First-principles data

We ran DFT (PBEsol) on MgAl in R-3m and found that its D(E) averaged from about 0.2 eV below to about 0.2 eV above EF is 0.397 states/eV per atom and its Fermi-surface average of vF is 12.00 10⁵ m/s. We ran vdW-DF-C09 on TaMo3Se8 in Cm and found that its computed E_gap is 0.00 eV. When a neutral Mo vacancy (V_Mo) (next to 3 Se and 3 Te) in Mo2Se3Te in P3m1 (supercell size: 24 atoms, reference: pure elements) is calculated with PET-OMat-S+D3(BJ) (machine-learned potential), the E_form is 3.54 eV. We ran r2SCAN meta-GGA on Hf2CSn MAX phase in P6_3/mmc (remark: doubtful) and found that its D(E) averaged from about 0.4 eV below to about 0.4 eV above EF is 0.345 states/eV per atom. When GeSi2N4 in Pm is calculated with r2SCAN meta-GGA, the computed largest eigenvalue gap in the neighborhood of the Fermi level is 4.263 eV and the computed energy gap between occupied and unoccupied states is 4.263 eV. When the In2AlPSb2(010) surface in Imm2 (thickness t = 11.0 Å) is calculated with HSE06 hybrid DFT (remark: doubtful: the step to a band edge, which was taken from another method's bands, may not hold here), the computed lowest direct band-gap energy E_dir is 1.050 eV. We ran PW91 on the (0001) surface of Sr3CrN3 in P63/m (13.1 Å film) (remark: doubtful) and found that its D(E) averaged from about 0.2 eV below to about 0.2 eV above EF is 0.224 states/eV per atom. When an In dopant on a Pb site (In_Pb) in La2PbSnO6 in R-3 (substituted fraction x = 1/4) is calculated with vdW-DF-cx (remark: doubtful: it includes the strain energy of another functional's geometry), the substitution energy E_sub is 0.44 eV. We ran DFT (PBEsol) on a (10-10) film of VP (about 8 Å thick, with S for the outermost P) and found that its D(E) averaged from about 0.2 eV below to about 0.2 eV above EF is 0.980 states/eV per atom, its DOS spin polarization near EF is 0.97 % and its largest on-site spin moment is 0.308 μB. When the Pb5Se2Te3(010) surface in C2/m (thickness t = 9.5 Å) is calculated with DFT (PBEsol), the specific surface energy is 0.28 J/m². We ran PET-OMAD-S (machine-learned potential) on the NbMo2(0001) surface in P-3m1 (thickness t = 14.0 Å) and found that its specific surface energy is 3.22 J/m². When the (10-10) surface of BaTl2 in P63/mmc (9.1 Å film) is calculated with DFT (PBEsol), the specific surface energy is 0.84 J/m². We ran r2SCAN+rVV10 on LiTi3S6 in P-3m1 and found that its D(E) averaged from about 0.4 eV below to about 0.4 eV above EF is 0.336 states/eV per atom. We ran DFT (PBE) on AlB5N6 in Cm and found that its computed largest eigenvalue gap in the neighborhood of the Fermi level is 2.295 eV and its computed energy gap between occupied and unoccupied states is 2.295 eV. When the (110) surface of RhNiAl2 in P4/mmm (10.4 Å film) is calculated with DFT-LDA (remark: doubtful: it includes the strain energy of another functional's geometry), the specific surface energy is 1.94 J/m². We ran DFT (PBEsol) on the (11-20) surface of LaHg2 in P6/mmm (7.5 Å film) and found that its vacuum work function is 3.82 eV.